Computed values

## ordered Ta0.5Nb0.5W3 (#44), (010) facet, 4.5-Å-thick slab
HSE06 results
remark: doubtful: it includes the strain energy of another functional's geometry
surface energy σ: 3.4 J/m²

## Sc2Ru3Al (Cmmm), (100) surface, 8.7 Å film
HSE06 results
remark: doubtful: it includes the strain energy of another functional's geometry
surface energy σ: 2.1 J/m²

## PtNiF2 (#166), (11-20) facet, 4.2-Å-thick slab
PET-OMat-S (machine-learned potential) results
surface energy σ: 0.9 J/m²

## Ni4Zn (#166), (10-11) facet, 4.3-Å-thick slab
PBEsol+SOC results
remark: doubtful: it includes the strain energy of another functional's geometry
surface energy σ: 2.2 J/m²